- GeSi2O6 (space group C222, #21): PBE (remark: doubtful) shortest Ge–neighbor distance in the first coordination shell 1.759 angstrom, longest Ge–X distance (X = first-shell neighbor) 1.759 angstrom